Calculated properties

## ordered Cd0.5Hg0.5S(100) slab (No. 29), 3.6 Å thick
PBE results
E_vac − E_VBM: 5.55 eV